Cu2Li7N3 in R-3m; r2SCAN; bulk over shear modulus 1.60; longitudinal sound speed 6.82 km/s; transverse sound speed 3.98 km/s; mean sound speed 4.42 km/s; Debye temperature 597 K; minimum lattice thermal conductivity 1.7 W/(m K)
Co3Ga2Nb in P4/mmm; r2SCAN (remark: metallic, and in good metals electrons carry most of the heat); bulk over shear modulus 1.93; longitudinal sound speed 5.50 km/s; transverse sound speed 3.05 km/s; mean sound speed 3.39 km/s; Debye temperature 433 K; minimum lattice thermal conductivity 1.2 W/(m K)